Calculated properties

r2SCAN+rVV10 predicts that tin-doped Hf0.5Zr0.5O2, orthorhombic, space group Pbcn (No. 60), 6.25% cation-site doping (-2% biaxial strain relative to the polar phase's (001) plane, lowest-energy orientation for this phase, one Hf15Zr15Sn2O64 SQS cell) has an ECN(Sn) of 5.9, a mean bond distance of Sn to its bonded neighbours of 2.060 Å, an ECN(Hf) of 5.8, a mean bond distance of Hf to its bonded neighbours of 2.075 Å, an ECN(Zr) of 5.8 and a mean bond distance of Zr to its bonded neighbours of 2.091 Å.